## am-Ga2O3, O atom (neighbours Ga at 1.84 Å (which has 4 O), Ga at 1.90 Å (5 O), Ga at 1.91 Å (5 O); 3.94 Å from the defect) at an O vacancy holding two H (charge 0; as two H on metals; the missing O was bonded to 3 Ga; nearest metals Ga at 1.7 Å, Ga at 1.9 Å, Ga at 2.1 Å, Ga at 2.9 Å and Ga at 3.2 Å)
r2SCAN results
remark: not checked against measurements; a learned potential made the glass; with the core hole its sign may differ
initial-state O 1s core-level shift (CLS) from the mean O binding energy in the defect-free film: 0.28 eV
defect-induced initial-state shift in the O 1s binding energy of the same atom: -0.33 eV

## InGaZnO4 (amorphous, quench rate = 270 K/ps), O atom (neighbours Zn at 1.93 Å (which has 4 O), Zn at 1.97 Å (3 O), In at 2.01 Å (4 O); 2.52 Å from the defect) at an O vacancy holding one H (charge -1; as H on metal; the missing O was bonded to 2 In, 1 Ga and 1 Zn; nearest metals Zn at 1.8 Å, In at 1.8 Å, Ga at 1.9 Å, In at 2.7 Å and Ga at 3.3 Å)
r2SCAN results
remark: not checked against measurements; a learned potential made the glass; it may ionize in a larger cell; metals trap two of the electrons, and in HSE06 such forms are almost never as stable as charge +1; includes a lasting rearrangement of the glass; without the cell's charged background, about 0.2 eV higher per unit of positive charge; with the core hole its sign may differ
initial-state O 1s core-level shift (CLS) from the mean O binding energy in the defect-free film: -0.24 eV
defect-induced initial-state shift in the O 1s binding energy of the same atom: -0.81 eV